[PBEsol] Cu3In2ScO6 (space group P-3m1): cell volume per atom = 13.3 Å3/atom
[LDA] NaGaSeTe (space group R3m): electronic density of states near the Fermi level (within about 0.2 eV) = 0.811 states/eV per atom, average Fermi velocity = 3.726 10⁵ m/s